- a-Ta₃N₅, reaction Ta-N + NH3 → Ta-NH2 + H-N of one molecule with one Ta-N bond, at one 2.06 Å bond picked as typical, with the attacked Ta bonded to 5 N, and the leaving N to 4 Ta at angles of 100°, 112° and 134° to the bond, with the molecule beside it, before it reacts: r²SCAN+rVV10 (remark: a learned potential made the glass; other bonds change too) distance from the attacked Ta to the leaving N 2.06 Å, distance from the attacked Ta to the molecule's N 3.43 Å, distance from the molecule's N to the transferred H 1.03 Å, distance from the leaving N to the transferred H 2.59 Å